Calculated properties

When gaseous CrO2H(NMe2) (name: (dimethylamido)hydridodioxochromium) is calculated with B2GP-PLYP-D3(BJ)//ωB97X-D3(BJ) (remark: not checked against measurements; the double hybrid and the other functionals disagree), the adiabatic ionisation energy to the rearranged cation is 8.62 eV and the vertical electron affinity (VEA) is 0.20 eV.